Crystal & Case & Theory & Remark & Result \\
\hline
Si(100)-(2×1), with one OH and one H on each dimer, and every OH on the same side of the row & band of the torsion of CH3 bonded to C (mixed with the skeletal bend at Hf bonded to three N and O; skeletal bend at N bonded to two C and Hf; one mode per cell) at the reacting site after the step O-H* + Hf(NEtMe)4 → O-Hf(NEtMe)3* + HNEtMe, 1.2 nm² cell & PBEsol & the product may have lower forms & harmonic wavenumber 299 cm-1 \\
low quartz (silica) & C–F complex (C_O–Fᵢ), charge +1, C1 symmetry, local vibrational mode: the highest of 2, mainly a stretch of F-C & r2SCAN & its lab check passed, but had no case like this & harmonic wavenumber 1346 cm-1; harmonic wavenumber (¹³C in place of ¹²C at the defect's C) 1315 cm-1 \\